DFT results

1. CdZnSb3I [Cc], (010) surface, 10.0 Å film: LDA γ_surf 0.64 J m⁻²